First-principles data

Compound  Space group  Case  Method  Remark  Result
YAl3N4  Cm, monoclinic  Pb_Al, alloy with ordered site occupancy, 2a crystallographic site with 4 adjacent nitrogen atoms, 1.96 Å away on average  HSE06  spin-orbit coupling matters here, and is left out; the host's gap may be too narrow; this method missed its lab check  transition level above valence band (+1/-1) 2.02 eV; transition level below conduction band (+1/-1) 1.71 eV
AlSb  F-43m, cubic  Zn substituting for Al at the Al core of a 30° Shockley partial, Burgers vector 1/6⟨112⟩, line along ⟨110⟩, glide plane (111), core structure: glide set, with its core atoms paired along the line, one defect per 17.5 Å of line  dielectric-dependent r²SCAN hybrid on r²SCAN geometries  the same calculation in r2SCAN missed its lab check in Si; only the best place tried, as it's hardly bound or is repelled; includes the potential of a charged line, which depends on the cell  binding energy to the dislocation (positive if they attract, charge -1) -0.04 eV
monoclinic ZrO2  P21/c  C on O's site next to Nb on Zr's site, in its lowest form at each charge  DD-r²SCAN  its two charges lie on unlike sites or axes; not checked against measurements  transition level above valence band (+3/-1) 3.08 eV; pressure coefficient of the transition level's height above the valence band (+3/-1) 5 meV/GPa; pressure coefficient of the transition level's depth below the conduction band (+3/-1) -3 meV/GPa
RuAl  Pm-3m  Cd migration by the vacancy mechanism, on Ru's site, paired with a vacancy of Ru, rich limits set by the pure elements or spontaneous vacancies, ignoring other compounds  PBEsol on r²SCAN geometries  the same calculation in r2SCAN missed its lab check; an upper bound; diffusion in real samples may be far faster  activation energy of diffusion with equilibrium vacancies (Ru-rich) 4.05 eV; activation energy of diffusion with equilibrium vacancies (Al-rich) 2.80 eV
hydroxylated monoclinic HfO2(-111) with terminal and bridging OH densities of 2.3 and 2.3 nm⁻² respectively  -  band of the O-H stretch of hydrogen-bonded OH bonded to two Hf (2 modes per cell) at the reacting site before the step O-H* + MoF6 → O-MoF5* + HF, cell area 1.3 nm²  PBEsol  not checked against measurements; other bonds also changed, which the equation doesn't show  infrared intensity (per cell, field normal to the surface) 92 km/mol
NiAl  Pm-3m, cubic  Ir_Al  r2SCAN  -  Bader charge of Ir -1.60 e; magnetic moment of Ir 0 μB; relaxation volume 1.9 Å³; shortest Ir-Ni distance 2.59 Å; shortest Ir-Al distance 2.77 Å
amorphous Ga-Zn-O with Ga:Zn = 5:1  -  O atom (bonded to 3 Ga at 1.90 to 1.91 Å), defect-free, melt-quenched sample 3  r²SCAN with semicore states  such values missed their lab check; a learned potential made the glass  quadrupole coupling C_Q of ¹⁷O 5.31 MHz
clean alpha-Al2O3 (0001)  -  band of the antisymmetric Al-O stretch of O bonded to three Al and Mo (2 modes per cell) at the reacting site after the step MoCl5 → MoCl4* + Cl*, cell area 1.4 nm²  PBEsol  not checked against measurements; the product may have lower forms; less sure, as it couples to atoms that were held  infrared intensity (per cell, field normal to the surface) 40 km/mol
a shorted capacitor of tetragonal (P4mm) BaTiO3 (001) between Pt(001) electrodes  -  17 cation planes thick, ending in BaO, fcc Pt strained to fit the film, abrupt single-domain model, with Pb in place of all the outermost cations at its top interface  TASK on r²SCAN+rVV10 geometries  not checked against measurements  difference between the polarities in the two interfaces' mean electron barrier (polarized up minus down) -0.38 eV
interstitial H near the interface of HfO2 on GaN(0001)  -  1.3 Å into the amorphous HfO2 from interface 1, the Ga face, (0001), of GaN against HfO2, bonded to 1 O at charge +1, bonded to 2 Hf at charge -1  HSE06  one site in one model  net spin moment (charge state -1) 0.00 μB; length of the H atom's shortest bond, to Hf (charge state -1) 1.971 Å; intrinsic atomic orbital (IAO) charge of the H atom (charge state -1) -0.25 e
MgO(111) covered with bridging OH at 13.1 per square nanometre  -  band of the Mo-O stretch of O bonded to three Mg and Mo (mixed with the symmetric Mg-O stretch of O bonded to three Mg and Mo; skeletal bend at Mg bonded to six O; one mode per cell) at the reacting site after the step O-H* + MoO2Cl2 → O-MoO2Cl* + HCl, cell area 0.9 nm²  r²SCAN+rVV10  the product may have lower forms  mean length of the stretching bonds 1.851 Å; Cartesian force constant between the bond's two atoms (along the bond) 22.1 eV/Å²; share of the named motion in the band 40 %
Na2Si2O5 (amorphous)  -  one triplet O2 molecule, energetically preferred site in one glass model, centered 2.32 Å from the nearest atom of the unperturbed network, closest approach O–Na at 2.45 Å  r²SCAN on r²SCAN+rVV10 geometries  not checked against measurements; a learned potential made the glass; the search can miss sites where the gas takes an electron or reacts  solution energy (from the free gas, negative if bound) 0.24 eV
a-InGaZnO4 obtained at a quenching rate of 3 K ps⁻¹  -  O atom (of a hydroxyl; neighbours Ga at 1.84 Å (which has 4 O), Zn at 2.02 Å (5 O); H at 0.983 Å; 0.98 Å from the defect) at interstitial H (charge +1; as a hydroxyl; nearest metals Ga at 2.4 Å, Zn at 2.5 Å, In at 2.9 Å, Zn at 3.0 Å and Ga at 3.3 Å), broadened by 1 eV, energy scale aligned to the experimental peak of ZnO  LAK with a full core hole on r²SCAN geometries  not checked against measurements; a learned potential made the glass  peak cross-section of the O K-edge absorption (1st of 2 peaks) 1.36 Mb; peak cross-section of the O K-edge absorption (2nd of 2 peaks) 0.50 Mb
substitutional P on a Cu site at the metastable Al-terminated θ-CuAl2(001)/N-terminated WC-type TaN(0001) coincidence interface  -  1 solute per 1.08 nm², 3:15 surface unit cell match, twist angle 15°, TaN strain 0.1% and -3.7%  r2SCAN  not checked against measurements; an idealized interface, with no sites tried inside the TaN; the clean interface may be only metastable; a lower structure may exist; the fracture surfaces are metastable; a lower, rearranged form isn't counted; may depend strongly on the coverage; the conductor would break within itself first  free-surface segregation energy from a substitutional site in bulk CuAl2 (negative if bound) (solute on the CuAl2 fracture surface) -1.69 eV
amorphous 1:3:2 indium-gallium-zinc oxide  -  Zn atom (neighbours O at 1.91, 2.01, 2.07 and 2.08 Å; nearest metal Ga at 3.08 Å; 2.51 Å from the defect) at interstitial H (charge +1; as a hydroxyl; nearest metals Zn at 2.5 Å, Zn at 2.5 Å, In at 2.6 Å, In at 2.7 Å and In at 2.8 Å)  HSE06 ΔSCF on r²SCAN geometries  not checked against measurements; a learned potential made the glass; without the cell's charged background, about 0.2 eV higher per unit of positive charge  core-level Zn 2p binding-energy shift (relative to its element's mean in the defect-free film) 0.47 eV
the reaction Mo(PF3)6* → Mo(PF3)5* + PF3* on Mo(110) precovered with 8.0 CO per nm²  -  1.75 nm² cell  harmonic transition-state theory on RPBE//rev-vdW-DF2  may be too fast, as any rise to the separated fragments isn't counted  log10 of the reaction probability per collision from the gas (300 °C, if the layer doesn't block it) -21.5
clean Cu(111)  -  reaction SiH3* → SiH2* + H* (further dissociation; following SiH4 → SiH3* + H*; the grafted Si is bonded to three Cu of the surface), 0.88 nm² surface cell  transition-state theory on r²SCAN+rVV10  not checked against measurements  log10 of the rate constant of crossing the barrier in s⁻¹ (100 °C) 9.5; log10 of the rate constant of crossing the barrier in s⁻¹ (200 °C) 10.2; log10 of the rate constant of crossing the barrier in s⁻¹ (300 °C) 10.6; log10 of the rate constant of crossing the barrier in s⁻¹ (400 °C) 10.9
gaseous Fe(C2H4)(CO)3  -  name: tricarbonyl(ethylene)iron  G0W0@ωB97X-D3(BJ)//ωB97X-D3(BJ)  not checked against measurements; a ground state's spin is unsure  binding energy of occupied level 7 (counted from the highest, with levels of like energy grouped) 8.9 eV; binding energy of occupied level 8 (counted from the highest, with levels of like energy grouped) 11.2 eV; binding energy of occupied level 9 (counted from the highest, with levels of like energy grouped) 11.4 eV; binding energy of occupied level 10 (counted from the highest, with levels of like energy grouped) 13.5 eV; binding energy of occupied level 11 (counted from the highest, with levels of like energy grouped) 14.2 eV; binding energy of occupied level 12 (counted from the highest, with levels of like energy grouped) 14.4 eV
gaseous WCl3(NH2)  -  name: amidotrichlorotungsten  G0W0@ωB97X-D3(BJ)//ωB97X-D3(BJ)  not checked against measurements  binding energy of occupied level 19 (counted from the highest, with levels of like energy grouped) 27.2 eV
reaction TiCpCl* → TiCl* + (Cp)* on Si/Ti-terminated C54-TiSi2(131) (axes a < b < c)  -  -  harmonic transition-state theory on optB88-vdW//rev-vdW-DF2  the same calculation in rev-vdW-DF2 missed its lab check on barriers; the saddle has no imaginary mode on a rigid slab; the surface itself rearranges; DFT didn't follow the whole path  log10 of the forward rate constant in s⁻¹ (200 °C) -1.2; log10 of the forward rate constant in s⁻¹ (300 °C) 1.2; log10 of the forward rate constant in s⁻¹ (400 °C) 2.9; log10 of the backward rate constant in s⁻¹ (300 °C, per site at unit coverages) 8.5
amorphous Ga-Zn-O with Ga:Zn = 1:2  -  O atom (bonded to 1 Ga and 2 Zn at 1.81 to 1.92 Å), defect-free, melt-quenched sample 7  r²SCAN with semicore states  such values missed their lab check; a learned potential made the glass  quadrupole coupling C_Q of ¹⁷O 4.38 MHz
reaction Al(CH3CH(CH2)CH3)* + H* → Al* + CH3CH(CH3)CH3* on Al/Cu-terminated η2-CuAl(001) (axes b < c < a)  -  -  optB88-vdW//rev-vdW-DF2  the same calculation in rev-vdW-DF2 missed its lab check; a lower minimum lies just before the saddle  activation barrier from the separately adsorbed reactants 1.40 eV
BAs  F-43m, cubic  Fe substituting for B at the B core of a 90° Shockley partial, Burgers vector 1/6⟨112⟩, line along ⟨110⟩, glide plane (111), core structure: glide set, with the double-period reconstruction, one defect per 13.5 Å of line  r2SCAN  this method missed its lab check in Si  binding energy to the dislocation (positive if they attract, Fermi level 0.11 eV above the valence band) 1.59 eV; binding energy to the dislocation (positive if they attract, Fermi level 0.54 eV above the valence band) 1.52 eV
one F atom on free-standing graphene with a four-atom hole (one C and its three neighbours) whose 6 rim atoms each carry one H  -  at the maximum of the minimum-energy path through the sheet  r²SCAN+rVV10  -  harmonic wavenumber of the guest with the sheet held still (highest mode) 325 cm-1; harmonic wavenumber of the guest with the sheet held still (2nd highest mode) 248 cm-1